r2SCAN with HSE06's opening predicts that a-SiO₂/largely crystalline HfO₂ with a dipole layer of mixed oxide, 50% Ga plus 50% Nb (remark: a learned potential made the glass) has a computed slab gap of 4.368 eV.